First-principles data

formula & space group & case & functional & work function [eV] \\
\hline
ZrZn3 & P63/mmc & (0001) surface, 8.6 Å film & r2SCAN & 3.87 \\
Ti$_5$Au$_2$Al & I4/mmm & (100) surface plane, 8.0 Å thick film & HSE06 & 4.02 \\